Calculated properties

Compound & Space group & Case & Functional & ΔM$_{tot}$ of the cell on adding one Pd atom [μ_B] \\
\hline
trinickel boride & Pnma, No. 62 & Pd$_\text{i}$ center & r2SCAN & 2.11 \\